{"compound": "bare Co(0001)", "system": "I atom (bonded to Si, and to 2 Co of the surface; one of 2 alike) of intact adsorbed SiH2I2, coverage 1.19 per nm²", "method": "PBEsol ΔSCF on r2SCAN+rVV10 geometries", "remark": "its lab check passed, but had no case like this; at best metastable, as a reacted form is lower", "core-level I 3d5/2 binding energy (from the Fermi level, calibrated to one measured line) [eV]": 620.60}
{"compound": "fluorinated wurtzite ZnO(10-10), with 11.9 F per nm²", "system": "I atom (bonded to 2 Zn of the surface) of reacted SiH2I2 (split into FH2ISi (with F from the slab, with no bond to the surface) and I (on Zn)), coverage 0.75 per nm²", "method": "PBEsol ΔSCF on r2SCAN+rVV10 geometries", "remark": "its lab check passed, but had no case like this; the surface is metastable, as it has a lower form; other products may be lower", "core-level I 3d5/2 binding energy (from the vacuum level of the adsorbate-free surface, calibrated to one measured line) [eV]": 626.51}
{"compound": "Ge(100)-p(2×2) (clean, buckled dimers)", "system": "I atom (bonded to Ge of the surface) of reacted HI (split into I (on Ge) and H (on Ge)), areal coverage of 0.78 per square nanometer", "method": "r2SCAN ΔSCF on r2SCAN+rVV10 geometries", "remark": "its lab check passed, but had no case like this; other products may be lower", "core-level I 3d5/2 binding energy (from the vacuum level of the adsorbate-free surface, calibrated to one measured line) [eV]": 623.97}
{"compound": "clean Mo(110)", "system": "I atom (bonded to 3 Mo of the surface; one of 4 alike) of reacted SiI4 (split into Si (on Mo) and 4 × I (on Mo)), areal coverage of 0.89 per square nanometer", "method": "RPBE ΔSCF on r2SCAN+rVV10 geometries", "remark": "its lab check passed, but had no case like this; other products may be lower", "core-level I 3d5/2 binding energy (from the Fermi level, calibrated to one measured line) [eV]": 620.11}